[HSE06+BSE] rhombohedral HfGa2MgO6 (R3, rhombohedral), -2.4% uniaxial strain parallel to [11-20]: BSE refractive index at 589 nm = 2.062